{"formula": "monoclinic TaVO4", "sg": "P2/c, No. 13", "xc": "r²SCAN+U", "mean V spin moment together with the spin it induces in its surroundings [μ_B]": 2}
{"formula": "tetragonal Ta8Tc", "sg": "I4/mmm, No. 139", "xc": "r²SCAN", "λ_dip (reflectance) [nm]": 610, "R_min at the reflectivity dip [%]": 48}